DFT results

* NbSi$_5$C$_3$Ge$_3$ (P3m1, trigonal): GGA-PBEsol DOS within ~0.4 eV of E$_F$ 0.297 states/eV per atom
* Li7Sn2 (Cmmm): GGA-PBEsol DOS within ~0.4 eV of E$_F$ 0.169 states/eV per atom